Simulation summary

r2SCAN meta-GGA run on W6IrCo in Pm-3, In substituting for Ir, 1 in 4 finished: density of electronic states g(E) within roughly 0.4 eV on either side of the Fermi level = 0.794 states/eV per atom, spin polarization P close to the Fermi level = -9.00 %, net μ_spin per cell = 9.412 μB, maximum spin magnetic moment on a single atom = 1.681 μB
AM05 run on Pt3Bi2Se2 in I2_13, no. 199, palladium-for-platinum substitution (Pd_Pt), 1/12 substitution finished: density of electronic states g(E) within roughly 0.4 eV on either side of the Fermi level = 0.267 states/eV per atom
HSE12s run on Ir3PtAl4 in P4/mmm, no. 123 finished: density of electronic states g(E) within roughly 0.4 eV on either side of the Fermi level = 0.131 states/eV per atom
GGA-PBEsol run on Sc8C3O in R-3m, W substituting for Sc (next to 3 C), 1 in 16 finished: density of electronic states g(E) within roughly 0.4 eV on either side of the Fermi level = 0.679 states/eV per atom
HSE12s run on Ti3Pt2PdZn2Al in Amm2, no. 38, neutral platinum vacancy (V_Pt), cell size N_atoms = 27 finished: density of electronic states g(E) within roughly 0.4 eV on either side of the Fermi level = 0.573 states/eV per atom
GGA-PBEsol run on NaSrTa2O6 in Cmmm, neutral O vacancy (site 3 of 3), 30-atom cell (remark: doubtful: a label or description may not fit the structure that was computed) finished: density of electronic states g(E) within roughly 0.4 eV on either side of the Fermi level = 0.214 states/eV per atom
N12 run on BaPdCuSb2 in P4/nmm, no. 129, neutral carbon at an interstitial site (C_i), cell size N_atoms = 30 finished: density of electronic states g(E) within roughly 0.4 eV on either side of the Fermi level = 0.414 states/eV per atom
GGA-PBEsol run on Nb2MoCN2 in P3m1, no. 156 finished: density of electronic states g(E) within roughly 0.4 eV on either side of the Fermi level = 0.230 states/eV per atom